Simulation summary

1. orthorhombic ZnSiN2 (Pna21), -0.5% biaxial strain in the (001) plane: r2SCAN cell volume per atom 10.2 A^3/atom
2. Zn2SSe (Ima2): PBEsol theoretical density 4.828 g/cc, mean nearest-neighbour distance 2.353 Å, length of lattice vector a 7.776 Å, b-axis length 7.778 Å, unit-cell parameter c 11.00 Å
3. trigonal ordered Ga0.5In0.5Sb (No. 156): r2SCAN (remark: doubtful) DOS near EF (about ±0.2 eV) 0.009 states/eV per atom
4. hexagonal Co6MoNb (No. 187): LAK (remark: doubtful) DOS near EF (about ±0.2 eV) 0.666 states/eV per atom, spin polarization ratio near the Fermi energy -14.40 %, max. atomic spin moment ms 1.070 Bohr magnetons
5. Mo3WS8 (Pmm2), +0.8% biaxial strain in the (010) plane: HSE06@PBE computed minimum direct energy gap 1.965 eV
6. beta-Sn (No. 141): PBE lowest ω_opt(Γ) (< 0 if imaginary) 43.08 cm-1
7. V2Cr2O3F9 (C2): PBE+U length of lattice vector a 9.394 Å, b-axis length 5.179 Å, unit-cell parameter c 8.907 Å, lattice angle β of the conventional cell 107.9 deg
8. tetragonal Br2CdF2K2 (No. 123): PBEsol+D3 (remark: doubtful: it includes the strain energy of another functional's geometry) formation energy -2.07 eV atom⁻¹